Relaxed structures from a DFT study of the etch step HBr(g) → Br (on 1 Zr) + H (on 1 O) (HBr splitting its H-Br bond, starting over Zr and O) on hydroxylated monoclinic ZrO2(001), with 7.5 bridging OH per nm²

They can include metastable forms, forms that only their symmetry keeps from distorting, and reference structures, such as a clean host or a free molecule. Many lattices were held, and may come from another functional. Learned potentials proposed many of the starting structures, and made any amorphous part.

A slab (1 Br, 17 H, 72 O and 32 Zr atoms), relaxed in r2SCAN+rVV10 with the first 36 atoms held:
122
Lattice="10.2553 0 0 0 10.4642 0 0 0 27.5" pbc="T T F"
H 3.344 1.965 6.001
H 8.471 1.965 6.001
H 3.344 7.197 6
H 8.47 7.197 6.002
O 3.894 1.322 6.456
O 9.021 1.323 6.457
O 3.893 6.554 6.456
O 9.021 6.554 6.457
H 0.603 0.282 6.557
H 5.73 0.278 6.562
H 0.602 5.511 6.561
H 5.73 5.51 6.561
O 4.349 3.903 6.783
O 9.478 3.904 6.783
O 4.349 9.136 6.783
O 9.477 9.136 6.783
O 1.222 0.825 7.076
O 6.349 0.824 7.077
O 1.222 6.057 7.077
O 6.349 6.056 7.077
Zr 3.026 5.014 7.702
Zr 8.153 5.014 7.702
Zr 3.026 10.246 7.702
Zr 8.154 10.246 7.702
Zr 5.121 2.435 7.93
Zr 10.249 2.435 7.93
Zr 5.122 7.667 7.93
Zr 10.249 7.667 7.93
O 1.74 3.493 8.247
O 6.868 3.492 8.246
O 1.74 8.725 8.247
O 6.868 8.724 8.246
O 3.649 1.244 9.036
O 8.777 1.244 9.037
O 3.649 6.476 9.036
O 8.777 6.476 9.037
O 4.067 3.926 9.344
O 9.204 3.926 9.336
O 4.071 9.155 9.332
O 9.198 9.156 9.335
O 0.861 1.641 9.841
O 5.99 1.643 9.841
O 0.866 6.871 9.844
O 5.983 6.876 9.849
Zr 2.495 2.806 10.243
Zr 7.631 2.802 10.237
Zr 2.504 8.032 10.241
Zr 7.629 8.028 10.235
Zr 4.766 0.221 10.668
Zr 9.884 0.224 10.671
Zr 4.759 5.456 10.684
Zr 9.903 5.452 10.68
O 1.325 4.287 11.012
O 6.449 4.296 10.977
O 1.313 9.512 10.988
O 6.446 9.514 10.985
O 3.19 1.339 11.625
O 8.319 1.338 11.626
O 8.324 6.567 11.631
O 3.18 6.571 11.662
O 3.663 3.885 11.938
O 8.8 3.878 11.912
O 3.664 9.107 11.906
O 8.783 9.11 11.919
O 0.415 0.937 12.545
O 5.525 0.916 12.555
O 0.414 6.162 12.575
O 5.526 6.151 12.571
Zr 2.11 10.248 12.846
Zr 2.114 5.003 12.916
Zr 7.223 4.982 12.869
Zr 7.213 10.216 12.874
Zr 4.356 2.423 13.313
Zr 9.492 2.424 13.304
Zr 4.346 7.648 13.329
Zr 9.446 7.637 13.305
O 6.041 3.506 13.636
O 0.922 3.539 13.685
O 0.848 8.822 13.685
O 5.989 8.794 13.69
O 2.774 1.312 14.221
O 7.918 1.278 14.21
O 7.873 6.512 14.221
O 2.75 6.542 14.33
O 8.361 3.963 14.481
O 3.194 9.244 14.46
O 8.328 9.192 14.512
O 3.269 4.013 14.554
O 5.095 1.73 15.3
O 10.223 1.75 15.303
O 5.066 7.007 15.296
O 10.196 6.994 15.277
Zr 1.65 8.094 15.53
Zr 6.875 2.748 15.572
Zr 1.741 2.76 15.609
Zr 6.848 8.015 15.648
Zr 8.92 5.439 15.849
Zr 3.817 0.207 15.852
Zr 8.943 0.213 15.854
Zr 3.877 5.468 15.957
O 5.711 4.427 16.23
O 0.468 4.377 16.398
O 0.535 9.696 16.427
O 5.642 9.663 16.439
O 2.418 1.228 16.777
O 7.625 1.32 16.782
H 1.09 5.027 16.788
O 2.135 6.458 16.846
O 7.681 6.606 16.794
H 1.174 10.335 16.824
O 2.982 3.84 17.033
H 6.174 4.848 16.978
O 3.007 8.988 16.984
H 6.259 10.21 16.961
O 8.047 3.892 17.068
O 8.096 9.153 17.097
H 3.627 8.434 17.489
H 8.576 3.266 17.571
H 8.578 8.488 17.599
H 2.414 6.635 17.761
H 3.083 3.601 17.957
Br 4.637 6.375 18.507

A slab (1 Br, 17 H, 72 O and 32 Zr atoms), relaxed in r2SCAN+rVV10 with the first 36 atoms held:
122
Lattice="10.2553 0 0 0 10.4642 0 0 0 27.5" pbc="T T F"
H 3.344 1.965 6.001
H 8.471 1.965 6.001
H 3.344 7.197 6
H 8.47 7.197 6.002
O 3.894 1.322 6.456
O 9.021 1.323 6.457
O 3.893 6.554 6.456
O 9.021 6.554 6.457
H 0.603 0.282 6.557
H 5.73 0.278 6.562
H 0.602 5.511 6.561
H 5.73 5.51 6.561
O 4.349 3.903 6.783
O 9.478 3.904 6.783
O 4.349 9.136 6.783
O 9.477 9.136 6.783
O 1.222 0.825 7.076
O 6.349 0.824 7.077
O 1.222 6.057 7.077
O 6.349 6.056 7.077
Zr 3.026 5.014 7.702
Zr 8.153 5.014 7.702
Zr 3.026 10.246 7.702
Zr 8.154 10.246 7.702
Zr 5.121 2.435 7.93
Zr 10.249 2.435 7.93
Zr 5.122 7.667 7.93
Zr 10.249 7.667 7.93
O 1.74 3.493 8.247
O 6.868 3.492 8.246
O 1.74 8.725 8.247
O 6.868 8.724 8.246
O 3.649 1.244 9.036
O 8.777 1.244 9.037
O 3.649 6.476 9.036
O 8.777 6.476 9.037
O 4.069 3.924 9.342
O 9.201 3.927 9.341
O 4.071 9.156 9.333
O 9.198 9.155 9.334
O 0.861 1.643 9.844
O 5.993 1.637 9.834
O 5.991 6.867 9.837
O 0.86 6.874 9.852
Zr 2.496 2.806 10.247
Zr 7.628 2.8 10.237
Zr 2.503 8.032 10.239
Zr 7.628 8.027 10.237
Zr 4.758 0.227 10.671
Zr 9.891 0.218 10.667
Zr 4.762 5.456 10.675
Zr 9.901 5.452 10.69
O 1.325 4.289 11.007
O 6.445 4.286 10.992
O 1.316 9.513 10.989
O 6.435 9.505 10.993
O 3.185 1.339 11.632
O 8.322 1.334 11.618
O 3.189 6.568 11.638
O 8.317 6.568 11.647
O 3.669 3.885 11.939
O 8.791 3.877 11.924
O 3.66 9.109 11.911
O 8.783 9.107 11.912
O 5.54 0.946 12.537
O 5.545 6.176 12.548
O 0.406 0.921 12.555
O 0.398 6.146 12.596
Zr 2.122 5.001 12.916
Zr 7.215 4.992 12.875
Zr 2.096 10.222 12.87
Zr 7.226 10.242 12.852
Zr 4.347 2.422 13.323
Zr 9.508 2.423 13.301
Zr 4.332 7.641 13.311
Zr 9.454 7.644 13.32
O 0.917 3.539 13.68
O 6.03 3.538 13.674
O 0.846 8.79 13.684
O 5.978 8.83 13.711
O 2.765 1.303 14.226
O 7.926 1.293 14.203
O 2.777 6.551 14.244
O 7.855 6.517 14.28
O 8.374 3.97 14.5
O 3.192 9.221 14.477
O 8.317 9.219 14.481
O 3.249 4.011 14.559
O 5.11 1.686 15.269
O 10.225 1.769 15.32
O 5.095 6.987 15.275
O 10.13 7.01 15.328
Zr 6.855 2.741 15.578
Zr 1.759 2.778 15.618
Zr 1.683 8.01 15.601
Zr 6.79 8.089 15.566
Zr 8.96 0.223 15.841
Zr 8.963 5.388 15.838
Zr 3.8 0.191 15.855
Zr 3.807 5.506 16.013
O 5.605 4.268 16.342
O 0.496 4.445 16.36
O 0.513 9.671 16.443
O 5.65 9.685 16.432
H 1.128 5.124 16.725
O 2.221 6.462 16.731
O 2.471 1.28 16.793
O 7.631 1.316 16.782
O 7.636 6.579 16.894
H 1.146 10.261 16.901
H 6.271 10.254 16.929
O 3.001 9.028 17.02
O 8.086 9.116 17.032
O 2.9 3.871 17.11
O 8.052 3.922 17.1
H 5.956 4.559 17.199
H 8.627 8.494 17.526
H 8.565 3.282 17.604
H 7.026 6.353 17.631
H 3.504 8.428 17.593
H 3.373 3.291 17.712
Br 4.911 6.412 18.486
